[HSE06] D03 AlFe3, biaxially strained by +2% in the (001) plane, cell otherwise fixed (remark: doubtful: the run may have ended in a false, metastable or unconverged electronic or spin state): lowest optical phonon at the zone centre (negative if imaginary) = -293.5 cm⁻¹
[WC] wurtzite BP (P6_3mc, No. 186): energy of formation = -0.45 eV per atom [experiment: BP (phase not stated): formation enthalpy -27.6 kcal/mol (298 K, crystalline, fluorine bomb calorimetry)]
[PBEsol] CaGaZn (P6_3/mmc, No. 194): volume = 20.5 Å³ per atom
[HSE06] ordered Cd0.5Zn0.5S0.25Te0.25Se0.5 (Amm2, No. 38): highest zone-centre vibration of the computed cell = 265.8 cm⁻¹, energy of mixing from Cd2Zn2STe3 and Cd2Zn2SSe3 in the Amm2 structure = 14.09 meV/atom
[HSE06] Ba3O4Pt (I4/mmm, No. 139) (remark: without LO-TO splitting): top optical phonon = 640 cm⁻¹
[r2SCAN+SOC] AlCoF6 (R-3, No. 148): calculated band gap = 0.00 eV
[N12] MgGaAlSe2STe (P1): mean electron mass = 0.24 electron masses
[DD-RSH-CAM] CaN4P2 (Cc, No. 9): calculated band gap = 6.17 eV
[rigid-ion Morse (force field)] delafossite AlCuO2 (R-3m, No. 166), +1% [0001] uniaxial strain: energy relative to the unstrained cell = 2.254 meV/atom, uniaxial stress, positive in tension = 7.250 GPa
[r²SCAN] ordered Ba3In0.5Ga0.5O5 (I-42m, No. 121), biaxially strained by +3% in the (001) plane, cell otherwise fixed: mean distance to the nearest neighbour = 2.293 Å, shortest distance from In to its first shell of neighbours = 2.041 Å, longest distance from In to its first shell of neighbours = 2.041 Å
[PBEsol] AsIn4N2P (Pm, No. 6): volume = 20.7 Å³ per atom
[HISS+SOC] Au6Cu (P4/mmm): calculated band gap = 0.00 eV
[r²SCAN] AuHK2 (R-3m, No. 166): calculated smallest direct gap = 2.642 eV
[r2SCAN+SOC] Al5GaSn (P4/mmm): density of states within about 0.2 eV of the Fermi level = 0.386 states/eV per atom
[rVV10] 2H-NbSe2 (P6_3/mmc, No. 194): density of states within about 0.2 eV of the Fermi level = 1.012 states/eV per atom
[LDA] Be3HgS2Se2 (Pmm2, No. 25), under biaxial strain of +0.8% in the (001) plane: volume = 17.7 Å³ per atom